We ran r²SCAN+rVV10 on a bilayer of GaSe-type Ga2SSe (Se-Ga-Ga-S from the bottom) on GaS in AbbA BccB stacking (sites labeled bottom to top, uppercase for anions and lowercase for cations, strained to the same lattice parameter) (remark: not checked against measurements) and found that its valence band maximum relative to the vacuum above (at 0.17 of the way from Γ to K) is -6.230 eV, its share of the valence band maximum on layer 1 from the bottom is 37 %, its share of the valence band maximum on layer 2 from the bottom is 63 %, its conduction band minimum relative to the vacuum above (at M) is -4.009 eV, its share of the conduction band minimum on layer 1 from the bottom is 92 % and its share of the conduction band minimum on layer 2 from the bottom is 8 %.
When a bilayer of GaSe-type GaInS2 (S-Ga-In-S from the bottom) on HfSe2 in AbC AccA stacking (sites labeled bottom to top, uppercase for anions and lowercase for cations, strained to the same lattice parameter) is calculated with r²SCAN+rVV10 (remark: not checked against measurements), the valence band maximum relative to the vacuum above (at Γ) is -6.225 eV, the share of the valence band maximum on layer 1 from the bottom is 100 %, the share of the valence band maximum on layer 2 from the bottom is 0.00 %, the conduction band minimum relative to the vacuum above (at M) is -5.373 eV, the share of the conduction band minimum on layer 1 from the bottom is 99 % and the share of the conduction band minimum on layer 2 from the bottom is 1 %.
We ran DFT-PBEsol on monolayer TaOI$_{2}$ (NbOI$_{2}$ type) (optimized after seeding polar displacements) (remark: not checked against measurements; it has no polar well) and found that its valence band maximum relative to the vacuum above is -4.989 eV and its conduction band minimum relative to the vacuum above is -4.080 eV.
When bilayer ZnI$_{2}$ with CdI$_{2}$-type layers stacked antiparallel in AbC AcB order (anion positions in capital letters, lowest atomic plane first) is calculated with optB86b-vdW (remark: not checked against measurements), the valence band maximum relative to the vacuum above is -6.122 eV and the conduction band minimum relative to the vacuum above is -4.306 eV.